crystal; system; functional; remark; log10[uptake rate on Cu(100) / uptake rate on SiOCH] at 250 °C; log10[uptake rate on Cu(100) / uptake rate on SiOCH] at 350 °C
bare Cu(100) versus methylated amorphous SiO2 (a model of SiOCH), with 2.8 Si-CH3 and 1.4 OH per nm²; initial uptake of bis(ethylcyclopentadienyl)ruthenium with no inhibitor, precursor at 10 Pa; transition-state theory on r2SCAN+rVV10 (no better than guessing on published processes); "this method missed its lab check on sticking probabilities; first steps on ideal surfaces, not a film's selectivity; one patch of a glass that a learned potential made; the slab may have a lower form; this approach missed its lab check on selectivity; uptake on Cu(100) may be too high; uptake on SiOCH may be too high"; 16.3; 12.9